Crystal  Symmetry  Theory  Volumetric mass density [g/cm^3]  Energy above the convex hull of competing phases [meV per atom]  Cohesive energy [eV atom⁻¹]
SnIn2ZnO6  R3  DFT-r2SCAN  7.02  40  4.43